Crystal; Space group; Case; Method; Remark; Ionization potential [eV]; observed
MoSeTe; R3m; sheet, 1 layer; DFT (LDA); doubtful; 5.81; -
In2SiS; R3m; (11-20) surface, 6.4 Å film; r2SCAN+rVV10; -; 5.09; -
CdZnSe2; P3m1; (11-20) slab, 12.4 Å thick film; HSE06@PBE; -; 6.28; -
zinc-blende InBi; -; (110) slab, 9.7 Å thick film; PW91; -; 4.02; -
Janus SnSSe; -; nanosheet, number of layers: 2; DFT (LDA); doubtful; 6.79; -
SnSi3; P2/m; (100) surface, 5.7 Å film, hydrogen-capped; SCAN; -; 4.99; -
AuI; P42/ncm; sheet, 2 layers; rVV10; -; 4.90; -
ferroelectric orthorhombic HfO2; -; (100) slab, 7.8 Å thick film; HSE06@PBE; -; 8.36; -
MnPtS4; P2/m; nanosheet, number of layers: 2; DFT-PBE; -; 5.77; -
4H-GaSe; -; nanosheet, layer count 1; vdW-DF2; -; 5.97; GaSe (phase not stated): ionisation energy = 5.4 eV
body-centered tetragonal ZnO; -; (100) slab, 8.3 Å thick film; DFT (LDA); -; 5.89; ZnO (P63mc): ionisation energy = 8 eV (approximate)
Na2Li2TeSe; R3m; (11-20) slab, 9.4 Å thick film; HSE06@PBE; -; 4.96; -